Computed values

Calculations on Nb2Be17 in R-3m with r2SCAN meta-GGA yield a net magnetic moment of 0.00 μB per atom.
Calculations on MnO3 (manganese(VI) oxide) in #123 with r2SCAN+U yield a net magnetic moment of 0.00 μB per atom.
With r2SCAN meta-GGA, we obtain for KNaS2 in #194 a net magnetic moment of 0.00 μB per atom.
With r2SCAN meta-GGA, we obtain for RbLiBr2 in #63 a net magnetic moment of 0.00 μB per atom.
With HSE06 hybrid DFT, we obtain for CsYW2O8 in #126 a net magnetic moment of 0.00 μB per atom.
Calculations on W3MoAl4 in P4mm with DFT (PBE) yield a net magnetic moment of 0.00 μB per atom.
Calculations on LuRh3B2 in #191 with r2SCAN meta-GGA yield a net magnetic moment of 0.00 μB per atom.
With r2SCANh, we obtain for CaZnOS (calcium zinc oxysulfide) in #186 a net magnetic moment of 0.00 μB per atom.
With r2SCAN meta-GGA, we obtain for Na2Li3AuS3 in #12 a net magnetic moment of 0.00 μB per atom.
With r2SCAN meta-GGA, we obtain for Sr2FeP2 in #72 a net magnetic moment of 0.00 μB per atom.
With r2SCAN+rVV10, we obtain for SrZnPF in #129 a net magnetic moment of 0.00 μB per atom.
With r2SCAN+U, we obtain for Yb2VO4 in #142 (remark: the magnetic order is undecided) a net magnetic moment of 0.00 μB per atom.
Calculations on Mg13Ni2Sn2 in #71 with r2SCAN meta-GGA yield a net magnetic moment of 0.00 μB per atom.
Calculations on Zr4Al2C5 in #164 with r2SCAN meta-GGA yield a net magnetic moment of 0.00 μB per atom.
With r2SCAN meta-GGA, we obtain for K5Au9 in #160 a net magnetic moment of 0.00 μB per atom.
Calculations on Bi2PtO2Se2 in #71 with HSE06+D3 yield a net magnetic moment of 0.00 μB per atom.
Calculations on HfTiMn4Rh6 in #12 with r2SCAN meta-GGA yield a net magnetic moment of 1.52 μB per atom.
With r2SCAN+rVV10, we obtain for PdRhS2I2 in #12 a net magnetic moment of 0.00 μB per atom.
Calculations on RbNbWO6 in #46 with r2SCAN meta-GGA yield a net magnetic moment of 0.00 μB per atom.
Calculations on Sr2CoO4 in #12 with r2SCAN+U yield a net magnetic moment of 0.00 μB per atom.
With r2SCAN+rVV10, we obtain for CsMnF4 in #127 (remark: the magnetic order is undecided) a net magnetic moment of 0.67 μB per atom.
Calculations on LiH2PO4·H2O in #4 with r2SCAN+D4 yield a net magnetic moment of 0.00 μB per atom.
With r2SCAN meta-GGA, we obtain for NaCr5S8 in #10 a net magnetic moment of 0.64 μB per atom.
With r2SCAN+U, we obtain for Rb2LiFeF6 in P4/mmm a net magnetic moment of 0.00 μB per atom.
Calculations on TlAuI4 in #15 with r2SCAN+rVV10 yield a net magnetic moment of 0.00 μB per atom.
Calculations on B33 TiNi in Cmcm with DFT (PBE) yield a net magnetic moment of 0.00 μB per atom.
With r2SCAN meta-GGA, we obtain for CsRh3SnS2 in R-3m a net magnetic moment of 0.00 μB per atom.
With r2SCAN meta-GGA, we obtain for Na2S (sodium monosulfide) in #38 a net magnetic moment of 0.00 μB per atom.
Calculations on ScTiN2 in #166 with DFT (PBE) yield a net magnetic moment of 0.00 μB per atom.
Calculations on Mn3Ti3O8 in P21/c with r2SCAN+U yield a net magnetic moment of 0.00 μB per atom.
With r2SCAN+rVV10, we obtain for ThSnPo in #129 a net magnetic moment of 0.00 μB per atom.
With r2SCAN+U+rVV10, we obtain for NiCoO2 in #123 a net magnetic moment of 0.00 μB per atom.